| Compound | Space group | Case | Method | Remark | Result |
|---|---|---|---|---|---|
| Bi2SbGaSe6 | R3m | - | rVV10 | - | volume 27.7 Å^3/atom |
| MgZn7O8 | Cm | +1.6% biaxial strain in the (100) plane | vdW-DF-C09 | - | orientationally averaged effective hole mass (harmonic average) 0.566 m_e |
| V2Pd | Cmcm | - | BEEF-vdW | - | volume 14.1 Å^3/atom |
| Ag2S3 | R-3m | at 7.5 GPa | HSE06+D3(BJ) | - | electronic density of states near the Fermi level (within about 0.2 eV) 0.260 states/eV per atom |
| Al2Ni3RhHf2 | P3m1 | - | DFT-r2SCAN | - | calculated density 9.753 g/cc; mean nearest-neighbour (NN) spacing 2.506 Å; length of lattice vector a 4.073 Å; c-axis lattice parameter 8.175 Å; avg. NN distance at the Rh site (11 neighbors) 2.684 Å |
| Co3PO8 | R-3m | at 20 GPa | DFT-PBEsol | - | net magnetic moment μ 0.17 Bohr magnetons per atom |
| chromium phosphate | Cmcm | at 15 GPa | DFT-r2SCAN | - | B_0 201 GPa |
| Sn3BaO4 | P-62c | - | DFT-r2SCAN | - | effective mass of electrons 0.54 m_e |
| CdGe2Br6 | C2/m | on the lattice of PbGe2Br6 | DFT-HSE06 | - | strong-absorption onset (α = 10 μm⁻¹) 4.058 eV; optical reflectivity at a wavelength of 589 nm 15.85 %; optical constant n at 589 nm 2.323; 589 nm extinction coefficient 0.000; optical constant n at 193 nm 1.902; 193 nm extinction coefficient 2.106 |
| ordered Cd0.5Hg0.5Se0.75Te0.25 | P3m1 | - | DFT-r2SCAN | - | optical reflectivity at a wavelength of 589 nm 25.73 %; optical constant n at 589 nm 2.942; 589 nm extinction coefficient 0.553; optical constant n at 193 nm 1.937; 193 nm extinction coefficient 1.999 |
| Co3ZrV2 | P4/mmm | - | PBEsol+SOC | - | electronic density of states near the Fermi level (within about 0.2 eV) 1.031 states/eV per atom; largest local spin magnetic moment μ_spin 1.139 μB; largest absolute orbital contribution to an atom's magnetic moment 0.035 μB |
| CuMo7 | P4/mmm | - | DFT (LDA) | - | electronic density of states near the Fermi level (within about 0.2 eV) 0.883 states/eV per atom |
| zinc chloride | - | freestanding sheet | DFT-PBEsol | - | wavenumber of the lowest-lying optical phonon at the Brillouin zone centre (negative if imaginary) 125.5 cm^-1 |
| AlCu2Pt2Co | Fmm2 | at 12 GPa | DFT-PBEsol | - | volume 12.6 Å^3/atom |
| PbFBr | - | sheet, on the lattice of PbFI | GLLB-SC | - | effective mass of electrons 0.53 m_e |
| ordered Cd0.25Hg0.25Zn0.5Te | Pm | - | DFT-HSE06 | - | effective mass of electrons 0.09 m_e |
| Te2Se | P63mc | +3% uniaxial strain along [0001] | HSE06+D3 | - | volume 30.9 Å^3/atom |
| AgInSrSSe2 | Cmcm | - | SevenNet-0 (machine-learned potential) | - | wavenumber of the lowest-lying optical phonon at the Brillouin zone centre (negative if imaginary) -49.73 cm^-1 |
| SrNa2Se2 | P-3m1 | - | DFT-r2SCAN | - | B_0 34 GPa |
| LuSe2 | Pmmn | +3% uniaxial strain along [100] | DFT-r2SCAN | - | volume 22.5 Å^3/atom |
| AlInBaO4 | I4mm | - | DFT-HSE06 | - | volume 13.0 Å^3/atom |
| CoCa8 | Fm-3m | -0.75% uniaxial strain along [110] | r²SCAN+rVV10 | doubtful | electronic density of states near the Fermi level (within about 0.2 eV) 0.751 states/eV per atom |
| ordered Zr0.5Ti0.5Te2 | P2/m | - | r²SCAN+D3(BJ) | - | shortest Ti–X distance (X in the first shell) 2.787 Å; longest center-to-vertex distance in the Ti coordination polyhedron 2.800 Å |
| Pt2NbLi | P4/mmm | +2% biaxial strain in the (001) plane | DFT-r2SCAN | - | lattice strain Δd/d_0 of the (001) planes -2.446 % |